DFT results

(001) surface of non-polar orthorhombic (Pbcn) HfO2, with water at a chemical potential of -1.0 eV from a free molecule's energy at 0 K, lowest termination found | r2SCAN+rVV10 (remark: not checked against measurements) | water coverage 7.2 H2O per nm²
the (110) surface of monoclinic (P21/c) ZrO2, with water at a chemical potential of -1.0 eV from a free molecule's energy at 0 K, lowest termination found | r2SCAN+rVV10 (remark: not checked against measurements) | water coverage 7.8 H2O per nm²
(010) surface of antipolar orthorhombic (Pbca) Hf0.5Zr0.5O2, long axis a, with water at a chemical potential of -1.5 eV from a free molecule's energy at 0 K, lowest termination found | r2SCAN+rVV10 (remark: not checked against measurements) | water coverage 3.9 H2O per nm²